First-principles data

Q: What does r2SCAN give for Cd3HgSe2S2 [Amm2]?
A: The CBM effective mass is 0.08 mₑ.

Q: What does WC give for Sr₃SnGe₂F₁₈ [Immm, no. 71]?
A: The CBM effective mass is 0.97 mₑ.

Task: estimate the r²SCAN+D3(BJ) result for Sn₃GeS₄Se₄ [Pm, no. 6] (remark: doubtful).
Answer: CBM effective mass 0.41 mₑ

Q: What does r2SCAN give for Tl₂ZrCl₄Br₂ [C2/m, no. 12]?
A: The CBM effective mass is 1.84 mₑ.